Simulation summary

PBE+D3(BJ) gives AuP2SbSe6 (C2, monoclinic) (using the AgP2SbSe6 cell parameters) a conduction-band effective mass of 0.55 m₀.

GGA-PBEsol gives Te5Se7 (P1, triclinic) (+2% biaxial strain parallel to (001)) a ΔE vs. the undeformed cell of 3.930 meV/atom and an average in-plane stress (tensile positive) of 1.256 GPa.